Simulation summary

## MoF₃Cl₂ + F⁻ channel of DEA to gaseous MoF₄Cl₂
ωB97M-V//ωB97X-D3(BJ) results
remark: not checked against measurements
thermochemical threshold at 0 K: -0.33 eV

## surface step SiCl(ads) → Cl(ads) + Si(ads) on NiSi₂(111) with Si termination
optB88-vdW//rev-vdW-DF2 results
remark: not checked against measurements
reaction energy with each species adsorbed separately: -0.59 eV

## tetragonal (P42/nmc) HfO2, clamped to the polar phase's (001) plane at -1% biaxial strain, in its own lowest orientation
DFT-LDA results
remark: not checked against measurements
calculated E_gap: 4.45 eV

## isolated neutral Ti–W atom pair, lowest electronic state found, spin-unrestricted
scalar-relativistic CCSD(T) results
remark: less sure, as one determinant describes the pair poorly; unlike r2SCAN's
N_α − N_β at R = 1.8 Å: 2
N_α − N_β at R = 2 Å: 0.00

## NH(ads) on tetragonal MoSi₂(112), Si termination, 1.24 nm² cell
rev-vdW-DF2 results
remark: not checked against measurements; the surface itself rearranges
adsorbate formation energy averaged over the layer, 7.3 nm⁻², with chemical potentials set by NH₃(g) and H₂(g): -0.53 eV
adsorbate formation energy averaged over the layer, 9.7 nm⁻², with chemical potentials set by NH₃(g) and H₂(g): -0.46 eV
adsorbate formation energy averaged over the layer, 12.1 nm⁻², with chemical potentials set by NH₃(g) and H₂(g): -0.39 eV
adsorbate formation energy averaged over the layer, 16.9 nm⁻², with chemical potentials set by NH₃(g) and H₂(g): -0.07 eV

## bare NiSi(010), in the setting Pnma, whose b is the shortest axis, surface Ni atom (bonded to 4 Si, and to C of the adsorbate; 0.3 Å above the adsorbate-free surface's top heavy atom) beside intact adsorbed CO, coverage 0.89 per nm²
r²SCAN ΔSCF on r²SCAN+rVV10 geometries results
remark: its lab check passed, but had no case like this; the thin slab distorts; the surface is metastable, as it has a lower form
XPS chemical shift of Ni 2p3/2 from the substrate component: -0.05 eV
ΔBE_initial(Ni 2p3/2) vs. substrate peak: -0.04 eV
core-hole screening contribution to the Ni 2p3/2 BE shift relative to the substrate signal: -0.01 eV

## bare (110)-oriented tungsten surface, ordered monolayer of the alcohol C8H18O (R-OH → RO* + ½ H2, R = octyl), 4.72 molecules per nm², 1 per cell
rev-vdW-DF2 results
remark: this kind of calculation missed its lab check
height of the monolayer's topmost atom above that of the uncoated surface, excluding hydrogen atoms: 10.0 Å

## diamond cubic elemental silicon (Fd-3m), Zn(Si)-Cuᵢ pair, charge 0, spin 1/2, about Cs symmetry, nucleus: Cu with 1 Zn at 2.32 Å and 7 Si at 2.52 to 2.89 Å, part of the defect, 2.53 Å from the atom with the most spin
DD-PBE0 on HSE06 geometries results
remark: transition-metal guests' couplings missed their lab check; the orbital term is left out, and may be large
anisotropic part (A∥ − A_iso)/2 of the ⁶³Cu hyperfine interaction: -21.2 MHz

## cluster of 4 In atoms on the bare GaN(10-10) surface, lowest form found, unreacted with the surface
GGA-PBEsol results
remark: the same calculation in r2SCAN+rVV10 missed its lab check
energy released per atom when isolated adatoms aggregate into the cluster (positive if exothermic): 0.46 eV
binding energy of one atom to the rest of the adsorbed cluster, relative to an isolated adatom (positive if bound): 0.86 eV
average binding energy per atom of the supported cluster, free-atom reference (positive = bound): 2.61 eV
reaction energy for dissociation into adsorbed fragments of 2 and 2 atoms: 1.05 eV

## isolated neutral H–Na atom pair, lowest electronic state found, spin-unrestricted
scalar-relativistic r²SCAN results
expectation value of S² at a separation of 0.6 Å: 0.00
expectation value of S² at a separation of 0.7 Å: 0.00
expectation value of S² at a separation of 0.8 Å: 0.00
expectation value of S² at a separation of 0.9 Å: 0.00
expectation value of S² at a separation of 1 Å: 0.00
expectation value of S² at a separation of 1.1 Å: 0.00

## dissociative electron attachment to gas-phase Fe(CO)₃(N₂) producing Fe(CO)₂(N₂)⁻ and CO
PBE0-D3(BJ)//ωB97X-D3(BJ) results
remark: not checked against measurements; the double hybrid and the other functionals disagree
thermochemical threshold at 0 K: 0.11 eV

## clean GaN(11-20) surface, neutral Si atom on Ga's site, 1.14 nm² cell
r²SCAN+rVV10 results
remark: the reference has a trapped carrier, so it depends on that one's depth
average bond length between Si in the outermost atomic layer and its host neighbors: 1.76 Å
⟨d(Si–host)⟩ for Si in atomic layer 2: 1.77 Å
average Si–host bond length for Si in the third atomic layer: 1.78 Å
mean length of the Si atom's bonds to the host (in the fourth atomic layer): 1.78 Å
mean length of the Si atom's bonds to the host (in the fifth atomic layer): 1.78 Å

## zinc-blende InP (F-43m), Mn on In's site, charge -1, 5 unpaired electrons, no free-carrier scattering, 1e20 defects/cm³
r²SCAN + T-matrix and Boltzmann transport results
remark: this method missed its lab check on dopants that give free carriers; the defect's scattering is probably a little low; leaves out scattering by the defect's spin or reorientation; the change in the bonds probably reaches beyond the atoms calculated
decrease in the lattice contribution to the thermal conductivity at room temperature: 43 %
defect-induced thermal resistivity at room temperature: 12 m K/kW

## undercoordinated Si atom with three O neighbours near the interface in model 2 of SiO₂ on Si(001), 2.6 Å into the amorphous SiO2 from interface 1, total charge 0, reaction: among the atoms of Si• + HCl, a step that breaks H-Cl and Si-H and forms Si-H and Si-Cl
HISS results
remark: one path at one site in one model; a more direct path may be much lower; the dangling bond's spin starts on another atom; not checked against measurements
saddle-point energy relative to the neutral dangling bond and HCl at infinite separation: 0.84 eV

## amorphous InGaZnO₄ generated with a cooling rate of 270 K/ps, Ga atom (neighbours O at 1.80, 1.81 and 1.84 Å; H at 1.70 Å; nearest metal Zn at 3.02 Å; 1.7 Å from the defect) at an O vacancy holding one H (charge -1; as H on metal; the missing O was bonded to 1 In, 1 Ga and 2 Zn; nearest metals Ga at 1.9 Å, Zn at 2.1 Å, In at 2.3 Å, Ga at 2.4 Å and Zn at 2.5 Å)
r²SCAN results
remark: not checked against measurements; a learned potential made the glass; metals trap two of the electrons, and in HSE06 such forms are almost never as stable as charge +1; without the cell's charged background, about 0.2 eV higher per unit of positive charge; with the core hole its sign may differ
Ga 1s binding energy shift without final-state effects, relative to the Ga average in the defect-free film: 0.15 eV
initial-state contribution to the Ga 1s binding energy shift, referenced to the same atom with no defect present: 0.49 eV

## aqueous conversion of [Zn(C4H2O4)(H2O)5] (octahedral, singlet, ligand bound by 1 carboxyl O) to [Zn(C4H2O4)(H2O)3] (trigonal bipyramidal, singlet, ligand bound by 2 carboxyl O), balanced by liquid water; ligand, in any protonation state: maleate
r²SCAN-D4/SMD//B3LYP-D4 with no outer waters results
remark: not checked against measurements
ΔG⦵ at 25 °C: 6.6 kJ/mol